{"compound": "Ti2RuRhCo2Al2", "space_group": "No. 115", "method": "r2SCAN", "DOS near EF (about ±0.2 eV) [states/eV per atom]": 0.262, "spin polarisation in the vicinity of the Fermi level [%]": 98.81, "largest local spin magnetic moment μ_spin [μB]": 0.982}